DFT-PBE predicts that V substituting for Ti in TiSiO4 (space group I41md) (16.7% V) has an a of 6.224 Å, a c-axis lattice parameter of 5.756 Å, an average nearest-neighbor distance at the 6-coordinate dopant site of 1.935 Å and a per-atom volume change ΔV/V0 of -0.648 %.
DFT-PBEsol predicts that the neutral C self-interstitial in W2C (space group No. 162) (supercell of 27 atoms, under carbon-rich conditions) has a formation enthalpy of 1.23 eV.
DFT-PBEsol gives the TiSnSe4 (1 1 0) surface (space group No. 74) (film thickness 10.4 Å) a VBM depth below vacuum of 5.73 eV.
PBE+D3(BJ) gives a sheet of BaSnF4 (space group P4/nmm) (1 layer) a directionally averaged hole effective mass (harmonic mean) of 1.770 mₑ.
DFT-PBE gives the (100) surface of IrSbS (space group Pmn21) (9.6 Å film) an E_vac − EF of 5.02 eV.
DFT-PBEsol gives Cs2RbI3 (space group No. 139) an a of 5.338 Å and a c-axis lattice parameter of 22.59 Å.
Tersoff (force field) gives the C2Si (11-20) surface (space group No. 156) (film thickness 7.4 Å) a surface energy σ of 1.36 J/m2.
DFT-r2SCAN gives the TiZrCN (1 1 0) surface (space group No. 123) (film thickness 11.2 Å) a ⟨dNN⟩ of 2.160 Å, a vertical distance between the film's topmost and bottommost nuclei of 9.165 Å and a minimum atomic pair distance r_min of 2.035 Å.
DFT-PBEsol predicts that Zr replacing Nb (8-fold site) in Nb2W2Mo (space group No. 8) (16.7% Zr-doped) has a near-Fermi-level density of states (DOS, window half-width ≈ 0.4 eV) of 0.640 states/eV per atom.
SCAN predicts that the SnGe2N4 (0 1 0) surface (space group No. 11) (film thickness 4.8 Å) (remark: doubtful: it includes the strain energy of another functional's geometry) has a surface energy σ of 2.05 J/m2.
DFT-PBE predicts that InGa3 (space group No. 47) has a cell volume per atom of 21.0 Å³ per atom.
DFT-PBE predicts that the MnSbS2Br (0 1 0) surface (space group No. 12) (film thickness 5.7 Å) has a VBM depth below vacuum of 4.51 eV.